Calculated properties

Within PBE0-1/3, a neutral vacant Zr site (site 2 of 4) in CaPb3Zr4O12 (P1, triclinic) (supercell size: 40 atoms) is found to have a calculated widest band gap in the vicinity of the Fermi level of 3.637 eV and a calculated E_LUMO − E_HOMO of 3.637 eV.

Within HSE06, the (11-20) surface of AuAg3In (R3m) (5.9 Å film) is found to have an electronic density of states near the Fermi level (within about 0.2 eV) of 0.288 states/eV per atom.

A 2D slab of ordered InSbSe1.5Te1.5 (P1, triclinic) (2-layer) was studied in rVV10, where its mean nearest-neighbour (NN) spacing equals 2.898 Å, its distance between the outermost atomic planes equals 17.09 Å and its average interlayer spacing equals 9.870 Å.

Zr3Ga5 (Cmcm) was studied in PBEsol, where its average volume per atom equals 17.3 Å3/atom.

Ga5NPAs3 (Cm) was studied in r2SCAN+D4, where its calculated widest band gap in the vicinity of the Fermi level equals 0.304 eV and its calculated E_LUMO − E_HOMO equals 0.304 eV.

A neutral Pt antisite on the Sb site in Pt7Sb (Fm-3m, cubic) (Pt-rich environment, 32 atoms per supercell) was studied in PBEsol, where its formation energy E_f equals 0.33 eV.

A substitutional Sn impurity at the Ga site (14-fold site) in YRh4CuGa2 (P4/mmm, tetragonal) (1 out of 8) was studied in r2SCAN+D3(BJ), where its electronic density of states near the Fermi level (within about 0.4 eV) equals 0.422 states/eV per atom.

A substitutional Ga impurity at the Cd site (site 1 of 7) in ordered Cd0.875Hg0.125Se0.875Te0.125 (P3m1, trigonal) (1 out of 21) was studied in HSE06 (remark: doubtful: it includes the strain energy of another functional's geometry), where its energy of substitution equals 1.01 eV.

Within HSE06, Ba2SrPd (Immm, orthorhombic) (remark: doubtful) is found to have a mean carrier speed at the Fermi energy of 3.330 10⁵ m/s.

ZrMnGe (Pnma) was studied in PBEsol+DMFT, where its maximum long-time d-shell magnetic moment in the paramagnetic phase equals 2.121 μB and its largest instantaneous d-shell magnetic moment equals 2.754 μB.

ZrNiBi (Cmcm, orthorhombic) was studied in LDA, where its electronic density of states near the Fermi level (within about 0.2 eV) equals 0.606 states/eV per atom.

Within HSE06, a substitutional Al impurity at the Si site in Ge5Si (P-6m2, hexagonal) (1 out of 8) is found to have a calculated widest band gap in the vicinity of the Fermi level of 0.442 eV and a calculated E_LUMO − E_HOMO of 0.000 eV.

the (110) LuZn2 surface (Imma, orthorhombic) (5.5 Å thick film) was studied in HISS, where its WF equals 3.50 eV.

Within PBEsol, Ba2InTe4 (P2_1/m, monoclinic) is found to have a Debye temperature Θ_D from the average sound velocity of 154.3 K.

Within PBEsol, the (100) ScMnRuSi2 surface (I-4m2, tetragonal) (5.8 Å thick film) is found to have a WF of 4.43 eV.

MnFe3Co4Ni8 (Pmm2, orthorhombic) was studied in LDA (remark: doubtful: it includes the strain energy of another functional's geometry), where its formation energy equals -0.01 eV per atom.

Within PBEsol, a substitutional Cd atom in bcc Na (1 out of 32) is found to have an electronic density of states near the Fermi level (within about 0.4 eV) of 0.482 states/eV per atom.

A substitutional Pd impurity at the Cu site (site 4 of 6) in Cu15In4 (P4/mmm, tetragonal) (6.67% Pd-doped) was studied in r2SCAN, where its unit-cell edge length a equals 3.822 Å, its lattice parameter c equals 18.15 Å, its mean distance between the dopant and its 11 nearest neighbours equals 2.693 Å and its relative change in mean atomic volume equals 1.216 %.

Within SCAN, a neutral S interstitial in Ta2ReS5Se (Cm, monoclinic) (supercell size: 36 atoms) is found to have an electronic density of states near the Fermi level (within about 0.4 eV) of 0.276 states/eV per atom.

Within PBEsol, the (101) Ag3Cu surface (P4/nmm, tetragonal) (8.4 Å thick film) is found to have an electronic density of states near the Fermi level (within about 0.2 eV) of 0.361 states/eV per atom.

Within r2SCAN, a substitutional Pb impurity at the Hf site in ordered Hf0.25Zr0.75N (P-6m2, hexagonal) (1 out of 4) is found to have a unit-cell edge length a of 3.205 Å, a lattice parameter c of 11.03 Å, a mean distance between the dopant and its 6 nearest neighbours of 2.480 Å and a relative change in mean atomic volume of 2.697 %.

Within optB86b-vdW, a neutral Au antisite on the Ni site in ScNi4Au (F-43m, cubic) (24-atom supercell, referenced to the pure elements) (remark: doubtful: it includes the strain energy of another functional's geometry) is found to have a formation energy E_f of 0.37 eV.

In2Se5 (I4/m, tetragonal) was studied in HSE06 (remark: doubtful: it includes the strain energy of another functional's geometry), where its formation energy equals -0.40 eV per atom.

Within WC, a neutral S antisite on the Ag site in NaAgGa2S4 (I-4, tetragonal) (32-atom supercell, referenced to the pure elements) (remark: doubtful: it includes the strain energy of another functional's geometry) is found to have a formation energy E_f of 1.66 eV.

the (100) ordered Mg0.6Hg0.4Se surface (I-4m2, tetragonal) (6.4 Å thick film) was studied in PBEsol, where its calculated E_gap equals 1.09 eV.

The (10-10) surface of TiMoN2 (P-3m1) (7.4 Å film) was studied in PBEsol, where its electronic density of states near the Fermi level (within about 0.2 eV) equals 0.560 states/eV per atom.

A substitutional Ru impurity at the Cu site (5-fold site) in alpha-Cu3V2O8 (P-1, triclinic) (1 out of 6) was studied in r2SCAN+rVV10, where its net magnetic moment of the simulation cell (spin only) equals 5 μB and its highest spin magnetic moment among all atomic sites equals 0.901 μB.

A substitutional Fe impurity at the Al site in ordered ScCu2Ga1.5Al0.5 (P-4m2, tetragonal) (1 out of 4) was studied in PBEsol, where its energy of substitution equals 1.43 eV.

the (110) InAl5 surface (P4/mmm, tetragonal) (8.3 Å thick film) was studied in HSE03 (remark: doubtful: it includes the strain energy of another functional's geometry), where its surface energy equals 0.68 J/m^2.

Within r2SCAN, ordered Ge5Sn1.5Si0.5C (Cm, monoclinic) is found to have a ρ of 5.471 g/cm^3, a mean nearest-neighbour (NN) spacing of 2.259 Å, a unit-cell edge length a of 13.61 Å, a lattice parameter b of 7.834 Å, a lattice parameter c of 7.884 Å and a conventional-cell β of 125.0 degrees.

Within HSE06, anti-B-sesquioxide-type Mg3N2 is found to have a calculated E_gap of 2.66 eV. When Mg3N2 (anti-bixbyite, Ia-3) is measured, the band gap is 2.8 eV.

the (010) Nb2VSe4 surface (C2/m, monoclinic) (5.2 Å thick film) was studied in LDA (remark: not the ground state), where its magnetic moment per atom equals 0.10 μB/atom.